Calculated properties

- rhombohedral CdPd7Gd6 [R-3, #148]: PBE+U calculated E_CBM − E_VBM over the mesh k-points only (may exceed the true E_g, taken as 0 if below 0.1 eV) 0.00 eV